Calculated properties

When Ir$_{3}$Te$_{2}$ [R32] (with the lattice vectors of Pt$_{3}$Te$_{2}$) is calculated with DFT (PBEsol), the density of electronic states g(E) within roughly 0.2 eV on either side of the Fermi level is 0.799 states/eV per atom.
We ran rev-vdW-DF2 on Nb2MoS2Se4 [P3m1] (+2.4% uniaxial strain along [11-20]) and found that its density of electronic states g(E) within roughly 0.2 eV on either side of the Fermi level is 0.617 states/eV per atom, its elastic strain energy is 4.797 meV atom⁻¹ and its uniaxial stress (+ tensile, − compressive) is 3.058 GPa.
When SnWS$_{2}$Se$_{2}$ [P$\bar{3}$m1] is calculated with hybrid DFT (HSE06), the density of electronic states g(E) within roughly 0.2 eV on either side of the Fermi level is 0.152 states/eV per atom.
When TaSn$_{2}$ [P6$_{2}$22] is calculated with DFT (PBEsol), the density of electronic states g(E) within roughly 0.2 eV on either side of the Fermi level is 0.504 states/eV per atom.
We ran DFT (r2SCAN) on MgAu$_{5}$Ag$_{2}$ [I4/mmm] ((100)-plane biaxial strain: +1.5%, cell clamped out of plane) and found that its density of electronic states g(E) within roughly 0.2 eV on either side of the Fermi level is 0.278 states/eV per atom, its elastic strain energy is 6.043 meV atom⁻¹ and its direction-averaged in-plane stress σ$_{ip}$ (positive for tension) is 3.656 GPa.
When Hf$_{3}$Sn [P6$_{3}$/mmc] is calculated with vdW-DF3-opt1, the density of electronic states g(E) within roughly 0.2 eV on either side of the Fermi level is 0.758 states/eV per atom.
We ran PBEsol+SOC on Hf$_{3}$Pb [Pm$\bar{3}$m] and found that its density of electronic states g(E) within roughly 0.2 eV on either side of the Fermi level is 1.036 states/eV per atom.
We ran DFT (r2SCAN) on Pd$_{4}$Au$_{2}$Ag$_{3}$ [C2/m] (remark: doubtful) and found that its density of electronic states g(E) within roughly 0.2 eV on either side of the Fermi level is 0.365 states/eV per atom.
When Ir$_{3}$Al$_{3}$Si [R$\bar{3}$m] (with the lattice vectors of Co$_{3}$Al$_{3}$Si) is calculated with hybrid DFT (HSE06), the density of electronic states g(E) within roughly 0.2 eV on either side of the Fermi level is 0.293 states/eV per atom, the G$_{VRH}$ is 158.7 GPa, the modulus of elasticity (Hill average) is 423.7 GPa, the elastic modulus C$_{11}$ is 693.2 GPa, the elastic modulus C$_{12}$ is 344.1 GPa and the elastic modulus C$_{13}$ is 279.0 GPa.
When PtZn$_{8}$ [I4/mmm] is calculated with SOGGA11, the density of electronic states g(E) within roughly 0.2 eV on either side of the Fermi level is 0.303 states/eV per atom.
We ran DFT (r2SCAN) on Pb2Ge3C [Cm] (at 2 GPa) and found that its density of electronic states g(E) within roughly 0.2 eV on either side of the Fermi level is 0.112 states/eV per atom.
When Cr$_{3}$Ni [Pm$\bar{3}$n] ((001)-plane biaxial strain: +1%, cell clamped out of plane) is calculated with DFT (r2SCAN), the density of electronic states g(E) within roughly 0.2 eV on either side of the Fermi level is 1.437 states/eV per atom, the elastic strain energy is 4.375 meV atom⁻¹ and the direction-averaged in-plane stress σ$_{ip}$ (positive for tension) is 6.188 GPa.
When Fe4ZnGaN2 [P-6m2] is calculated with DFT (r2SCAN), the density of electronic states g(E) within roughly 0.2 eV on either side of the Fermi level is 0.423 states/eV per atom, the near-E$_{F}$ spin polarization is -6.46 %, the G$_{VRH}$ is 77.84 GPa, the modulus of elasticity (Hill average) is 196.5 GPa, the elastic modulus C$_{11}$ is 258.1 GPa and the elastic modulus C$_{12}$ is 81.57 GPa.
When Ca$_{2}$Pt$_{2}$Al [Immm] is calculated with DFT-LDA, the density of electronic states g(E) within roughly 0.2 eV on either side of the Fermi level is 0.418 states/eV per atom.
When MnFe$_{3}$PtNi [Pmm2] (P = 5 GPa) is calculated with DFT (PBEsol) (remark: doubtful), the density of electronic states g(E) within roughly 0.2 eV on either side of the Fermi level is 0.953 states/eV per atom, the near-E$_{F}$ spin polarization is -11.92 % and the maximum site-projected spin moment is 2.572 μB.
We ran r2SCAN-L on InGaAlP$_{3}$ [I4mm] (with the lattice vectors of InGaAlAs$_{3}$) and found that its density of electronic states g(E) within roughly 0.2 eV on either side of the Fermi level is 0.336 states/eV per atom.